- Si-N bond-breaking reaction in wet etching of silicon nitride by aqueous H<sub>3</sub>PO<sub>4</sub> plus H<sub>3</sub>O⁺ (cluster model Si(OH)<sub>2</sub>F-NHSiH<sub>3</sub>), 3 additional explicit water molecules, 1 M preassociated etchant, associative pathway: LC-ωPBE-D3(BJ)/SMD//B3LYP-D4 (remark: this method missed its lab check) Gibbs energy change ΔG for forming the prereaction complex from the separated reactants at 25 °C 24.1 kJ mol⁻¹, ΔG‡(TS1) vs. separated reactants (Si–O formation, 25 °C) 27.0 kJ mol⁻¹, ΔG(separated reactants → intermediate adduct) at 25 °C 2.9 kJ mol⁻¹, Gibbs free energy of TS2 (Si–N bond cleavage with 2 H transfers) relative to the separated reactants at 25 °C 24.4 kJ mol⁻¹, Gibbs free energy change from the separated reactants to the product complex at 25 °C -40.1 kJ mol⁻¹
- amorphous In-Ga oxide (In:Ga = 3:1), O atom (bonded to 3 In and 1 Ga; 2.85 Å from the defect) at an O vacancy holding one H (charge +1; as H on metal; the missing O was bonded to 3 In; nearest metals In at 2.2 Å, In at 2.5 Å, In at 2.6 Å, In at 2.8 Å and Ga at 3.0 Å): r2SCAN (remark: not checked against measurements; a learned potential made the glass; without the cell's charged background, about 0.2 eV higher per unit of positive charge; with the core hole its sign may differ) ΔE<sub>B</sub>(O 1s, initial state) with respect to the pristine-film O average 0.04 eV, defect-induced initial-state shift in the O 1s binding energy of the same atom 0.01 eV
- monoclinic HfO2 (P21/c), vacancy of Hf next to a vacancy of O, on the O site with 3 Hf neighbours at a mean 2.08 Å, net spin 0 μB at charge 0 and 1 μB at charge -1, in a metastable form at charge 0: HSE06 (remark: one charge is never the lowest (negative U)) mass-weighted displacement ΔQ between charge states 0 and -1 5.70 amu^½ Å, maximum atomic displacement between charge states 0 and -1 0.92 Å
- single C adatom on the Nb(100) surface: r²SCAN+rVV10 (remark: this method missed its lab check on barriers) surface migration energy by the hopping mechanism, easiest direction 1.896 eV
- amorphous SiO<sub>2</sub> slab bearing 4.1 OH per square nanometer of surface, band of the O-C stretch of CH3 bonded to O (mixed with the Si-O stretch of O bonded to C and Si; the higher in wavenumber of 2 such; one mode per cell) at the reacting site after the step O-H* + SiPh(OMe)3 → O-SiPh(OMe)2* + MeOH, supercell cross-section 1.5 nm²: rev-vdW-DF2 (remark: one small patch, and a learned potential made the glass; the product may have lower forms) avg. bond length (stretching bonds) 1.433 Å
- InGaZnO<sub>4</sub> with an amorphous structure, one Ar atom, closest guest–host pair Ar···In at 2.70 Å, in one cell's bottleneck centred 0.75 Å from the nearest atom of the glass without the guest: rev-vdW-DF2 on r²SCAN+rVV10 geometries (remark: not checked against measurements; a learned potential made the glass; bonds of the glass change; the gas only turns or shifts at the saddle; a lower path may be missing) permeation activation energy E<sub>P</sub> (maximum along the most favorable pathway through the glass, measured from the free gas) 4.48 eV, diffusion energy barrier ΔE<sub>diff</sub> (top of the easiest pathway through the glass, with the lowest-energy site as zero) 2.58 eV
- bilayer of H-WSeTe (Se-W-Te from the bottom) in AbA BcB stacking, stacking order: bottom → top, anions: uppercase: r²SCAN+rVV10 (remark: not checked against measurements) energy of the valence band top at K measured from the vacuum level above -4.190 eV, VBM weight on layer 1 from the bottom 100 %, VBM weight on layer 2 from the bottom 0.00 %, energy of the conduction band bottom at K with the top-side vacuum level set to zero -3.305 eV, proportion of the conduction-band-edge state localised in layer 1 from the bottom 0.00 %, proportion of the conduction-band-edge state localised in layer 2 from the bottom 100 %
- Hf<sub>0.5</sub>Zr<sub>0.5</sub>O<sub>2</sub> (Pca2₁), film constrained in plane to the (101) net of the polar phase, biaxially strained by -3%, own lowest-energy orientation, alloy modeled by one Hf<sub>16</sub>Zr<sub>16</sub>O<sub>64</sub> SQS: r2SCAN (remark: not checked against measurements) shortest axis of the pseudocubic unit cell 4.899 Å, second-longest pseudocubic lattice parameter 5.073 Å, longest cell edge in the pseudocubic setting 5.266 Å